Task: estimate the r2SCAN+rVV10 result for Rb3Cr2PuSe6 (No. 12).
Answer: site moments (Cr) 3.04 μB and site moments (Pu) 4.79 μB

Task: estimate the DFT (r2SCAN) result for MgPd8Cu2 (No. 12).
Answer: colour CIELAB (L*) 84, colour CIELAB (a*) 0.00, colour CIELAB (b*) 4 and colour CIELAB (C*) 4

Task: estimate the DFT (r2SCAN) result for Ti2Fe3Ge2 (No. 160).
Answer: interband ε2 (0.5 eV) 40, interband ε2 (0.75 eV) 42, interband ε2 (1 eV) 32, interband ε2 (1.25 eV) 27, interband ε2 (1.5 eV) 25 and interband ε2 (2 eV) 23

Task: estimate the DFT (r2SCAN) result for La4RhZn3 (P4/mmm).
Answer: colour CIELAB (L*) 80, colour CIELAB (a*) -4, colour CIELAB (b*) -1 and colour CIELAB (C*) 4

Task: estimate the DFT (r2SCAN) result for YZnAl2 (Cmcm).
Answer: mean Bader charge (Y) 1.48 e, mean Bader charge (Zn) -1.23 e and mean Bader charge (Al) -0.13 e

Q: What does DFT (r2SCAN) give for ordered Zn4As2.5P0.5 (No. 216)?
A: The wavelength (dip in reflectance) is 620 nm and the reflectance (dip in reflectance) is 27 %.

Task: estimate the hybrid DFT (HSE06) result for Cs2YbCl4 (No. 139).
Answer: calculated band gap 2.83 eV

Task: estimate the DFT (r2SCAN) result for La3NiIr (No. 12).
Answer: electrons per atom (filled shells, La 5d) 2.1, band centre from the Fermi level (filled shells, La 5d) -2.01 eV, electrons per atom (filled shells, La 4f) 0.2, band centre from the Fermi level (filled shells, La 4f) -2.00 eV, electrons per atom (filled shells, Ni 3d) 8.9 and band centre from the Fermi level (filled shells, Ni 3d) -1.94 eV

Task: estimate the r2SCAN+U result for NaUO2F2 (No. 14).
Answer: electrons per atom (filled shells, F 2p) 5.5 and band centre from the valence band top (filled shells, F 2p) -4.22 eV

Task: estimate the DFT (r2SCAN) result for NaMg3AlMo5O20 (P-1).
Answer: hole mass (at 4° from a) 23 m_e

Task: estimate the DFT (r2SCAN) result for Rh2PdSn4 (No. 166).
Answer: interband ε2 (3 eV) 14 and interband ε2 (5 eV) 8.1

Q: What does DFT (r2SCAN) give for RuTa3S6 (No. 182)?
A: The interband ε2 (0.5 eV) is 11, the interband ε2 (0.75 eV) is 9.3, the interband ε2 (1 eV) is 16, the interband ε2 (1.25 eV) is 16, the interband ε2 (1.5 eV) is 14 and the interband ε2 (2 eV) is 9.0.

Task: estimate the hybrid DFT (HSE06) result for CsCrGe2Br8 (No. 147).
Answer: calculated least direct gap 2.53 eV

Q: What does DFT (r2SCAN) give for Na2Cr2HfS6 (No. 12)?
A: The energy above hull is 0.0 meV/atom, the cohesive energy is 4.45 eV/atom, the density is 3.93 g/cm³ and the formation energy with spin-orbit coupling is -1.430 eV/atom.

Q: What does DFT (r2SCAN) give for Sc2Ti2CBi2 (No. 139)?
A: The mean Bader charge (Sc) is 1.49 e, the mean Bader charge (Ti) is 1.26 e, the mean Bader charge (C) is -2.26 e and the mean Bader charge (Bi) is -1.62 e.

Task: estimate the DFT (r2SCAN) result for TiTa2B2 (P4/mbm).
Answer: nearest neighbours (B–B) 1.86 Å, nearest neighbours (Ta–B) 2.43 Å and nearest neighbours (Ti–B) 2.49 Å